First-principles data

- rutile (TiO$_{2}$), Rh at the Ti position, charge +2, spin 3/2, about C2 symmetry, nucleus: Ti with 6 O at 1.80 to 2.19 Å, 3.07 Å from the atom with the most spin, mean of 2 alike: r²SCAN on HSE06 geometries (remark: not checked against measurements; the ground state is unsure) C$_{Q}$(⁴⁷Ti) 20.5 MHz